With r2SCAN on HSE06 geometries, we obtain for Al on the Sn site neighboring Nb on the Sn site (Al<sub>Sn</sub>–Nb<sub>Sn</sub>) in cassiterite (SnO<sub>2</sub>) (charge +1, spin 1/2, about Cs symmetry, nucleus: Sn with 6 O at 2.03 to 2.25 Å, 2.25 Å from the atom with the most spin) (remark: the isotropic part lacks core polarization) an isotropic ¹¹⁹Sn hyperfine coupling constant A<sub>iso</sub> of 100 MHz and an anisotropic ¹¹⁹Sn hyperfine coupling constant b (A∥ = a + 2b) of 5.34 MHz.